## antipolar Pbca Hf0.5Zr0.5O2 (010) slab in vacuum (8 cation layers), indexed on a 10.0 × 5.2 × 5.1 Å cell, Hf and Zr in alternate planes, bare
r2SCAN+rVV10 results
remark: not checked against measurements
spacing between cation layers 7 and 8 (counted from the face with the higher vacuum level): 2.553 Å